When MoS4Se2W2 (space group P3m1, #156) (+2% uniaxial strain along [0001]) is calculated with PBE+D3(BJ), the mean transverse strain is -0.095 %.
We ran r²SCAN on GaSc3O6 (space group R3) (+1% biaxial strain in the (0001) plane) and found that its strain normal to the (0001) plane is -0.889 %.
We ran PBEsol on Hf2ZrTiO8 (space group P2) (+1.6% uniaxial strain along [001]) and found that its electron effective mass is 0.85 electron masses.
We ran revPBE on GaH9Sc2 (space group P-3m1, #164) and found that its electron effective mass is 1.29 electron masses.